Simulation summary

formula, space group, functional, result
LaZnO2, C2/m, r2SCAN meta-GGA, density 5.75 g/cm^3; ΔE vs. competing phases 65 meV/atom; cohesive energy (E_coh) 5.42 eV atom⁻¹
TaReB, Cmcm, r2SCAN meta-GGA, density 16.89 g/cm^3; ΔE vs. competing phases 88 meV/atom; cohesive energy (E_coh) 7.79 eV atom⁻¹; DOS at EF 0.52 per eV per atom
LaMnHfO5, "P21, monoclinic", r2SCAN+U, density 7.10 g/cm^3; ΔE vs. competing phases 61 meV/atom
NiHf2GeTe5, R-3m, r2SCAN+rVV10, density 7.68 g/cm^3; ΔE vs. competing phases 26 meV/atom; cohesive energy (E_coh) 4.58 eV atom⁻¹; DOS at EF 0.37 per eV per atom